First-principles data

DFT (PBEsol) gives Al2GaB2Sb5 (R3m) a C44 of 31.57 GPa, a Poisson's ratio ν_H in the Hill approximation of 0.263, an empirically estimated Vickers hardness of 5.422 GPa, a polycrystalline longitudinal sound velocity of 4.659 km/s, a transverse wave speed c_T in a polycrystalline solid of 2.641 km/s and an elastic Debye temperature θ_D of 301.7 K.
MS-PBEl predicts that RbKNaSb (P63mc) (remark: doubtful: the cell isn't fully relaxed) has a direction-averaged hole mass m_h (harmonic mean) of 0.762 m0.
DFT (PBEsol) predicts that Zr5Nb3 (P4/mmm) (remark: without LO-TO splitting) has a top zone-centre optical mode of 182 cm-1.
optPBE-vdW predicts that BaMgAu2Zn (F222) has an average volume per atom of 25 Å^3/atom.